Calculated properties

- VRhZn (P4/nmm, no. 129): HSE06 DOS within ~0.4 eV of EF 0.414 states/eV per atom